Simulation summary

Calculations on HBiSe2O6 [Cc] with HSE06+D3 yield a mean spacing of the layers of 7.215 Å.